O vacancy near the interface of SiO2 on the polar faces of 4H-SiC, 0.9 Å from interface 1 on the amorphous SiO2 side, Si-face (0001) 4H-SiC/SiO2 interface, bonded to 2 Si atoms | HSE (remark: one site in one model; one charge is only metastable; this method missed its lab check) | +1/0 CTL referenced to the 4H-SiC VBM -0.25 eV | E_C − ε(+1/0) of 4H-SiC 3.38 eV | (+1/0) charge transition level above the a-SiO2 VBM 1.97 eV | energy from the +1/0 transition level up to the amorphous SiO2 CBM 5.50 eV
In2O3 in the amorphous state, In atom (neighbours O at 2.04, 2.08, 2.19, 2.19 and 2.33 Å; nearest metal In at 3.17 Å; 2.91 Å from the defect) at interstitial H (charge +1; as a hydroxyl; nearest metals In at 2.6 Å, In at 2.8 Å, In at 2.9 Å, In at 3.2 Å and In at 3.3 Å) | HSE06 on r²SCAN geometries (remark: such values missed their lab check, which had only other elements; a learned potential made the glass; the sign means little, as η is near 1) | ¹¹⁵In quadrupolar coupling constant C_Q -245 MHz | EFG asymmetry parameter η 0.98
single W adatom on a single pseudomorphic layer of Pd on Ru(0001) | RPBE (remark: the same calculation in r2SCAN+rVV10 missed its lab check on metal adatoms; functionals disagree on its spin; the added element's arrangement is assumed) | adatom adsorption energy, E_ads = E(slab+atom) − E(slab) − E(atom) -3.348 eV
Si–O bond-breaking reaction of the SiO2 model cluster Si(OSiH3)3-OH with HF and HCl in water, associative route in 1 M pre-associated etchant with 3 extra explicit solvent waters | LC-ωPBE-D3(BJ)/SMD//B3LYP-D4 (remark: this method missed its lab check; the change with temperature is unreliable) | log10 of the per-bond transition state theory rate in s⁻¹ at 80 °C with 1 M preformed etchant complex 0.8
amorphous InGaZnO4, Ga atom (neighbours O at 1.81, 1.81, 1.86 and 1.88 Å; nearest metal Ga at 2.85 Å; 2.46 Å from the defect) at interstitial H (charge 0; as H on metal; nearest metals Zn at 2.0 Å, Ga at 2.5 Å, Zn at 2.6 Å, Ga at 2.8 Å and Ga at 3.2 Å) | LAK on r²SCAN geometries (remark: a learned potential made the glass; the structure isn't a minimum in HSE06; this form is never the stable one in HSE06) | local s spin magnetization inside the PAW sphere -0.003 electrons | p-electron spin moment of the atom within its PAW sphere -0.003 electrons | spin-up minus spin-down d occupation in the atom's PAW sphere 0.003 electrons
amorphous Si3N4 with 4.3 NH2 and 4.3 NH per 100 Å² of surface, reaction N-H* + SiH3Cl → N-SiH3* + HCl, 1.16 nm² surface unit cell, gas-phase pressure of 10 Pa | transition-state theory on ωB97M-V//r²SCAN+rVV10 (remark: r2SCAN+rVV10 missed its lab check on sticking probabilities; its edge-sharing tetrahedra may be unusually reactive; one patch of a glass that a learned potential made; the adsorbed by-product has given its proton to another atom; the slab has a lower form) | log10(k_rev/s⁻¹) at 250 °C 6.4
gas-phase dissociation ZrF4(NCMe)⁻ → ZrF3(NCMe)⁻ (rearranged) + F, NCMe: acetonitrile | ωB97M-V//ωB97X-D3(BJ) (remark: not checked against measurements) | 0 K dissociation energy 4.86 eV
titanium nitride (Fm-3m, no. 225), interstitial S, most stable configuration, S on the site of a displaced N atom, 6 Ti and 6 N neighboring S, host N left off lattice positions, relative to S2 gas | r²SCAN (remark: not checked against measurements; the small cell strains the interstitial, raising its energy) | energy of solution ΔE_sol (ZPE not included) 6.74 eV | E_sol (with ZPE) 6.79 eV